DFT results

Formula, System, Method, Zero-point energy correction to the pre-reaction adsorption energy [eV], Change in zero-point energy from the separated reactants to the product [eV]
Si(100)-(2×1):H with one H on each dimer atom, "etch step (*Ge)(*Si)(*SiH)SiH + H2O2(g) → (*Si)(*SiH)SiH(OH) + *Ge(OH) (H2O2 breaking the Si-Ge back bond; Ge in place of one of the site's Si neighbours), 1.18 nm² slab cell", r2SCAN+rVV10, 0.04, 0.06